Simulation summary

Task: estimate the PBE+U result for KCrMnO4 (Pnma).
Answer: net spin moment 0.9 μB per atom

Q: What does DFT (PBEsol) give for HfZr2O6 (Immm) (at 1.5 GPa)?
A: The volume is 11 Å^3/atom.